Mg₂RhAs (F4̄3m) / DFT-PBEsol / E_form -0.28 eV atom⁻¹
LiCaAl₂Si₂ (P6₃/mmc) / DFT-PBEsol / E_form -0.25 eV atom⁻¹